Calculated properties

Compound	Space group	System	Functional	Remark	Result
Ag2TiWO6	R3	-	PBEsol	-	me* 1.77 m₀
Sn2Si5C	I-4, #82	+3.6% biaxial strain in the (001) plane	PBE0	doubtful	computed smallest direct gap 1.172 eV
Na6Si2O7	P2/c, #13	+1% biaxial strain in the (001) plane	PBEsol	-	computed E_gap 3.24 eV
TiCo2	I4_1/amd, #141	-	r2SCAN	doubtful	ΔHf -0.20 eV atom⁻¹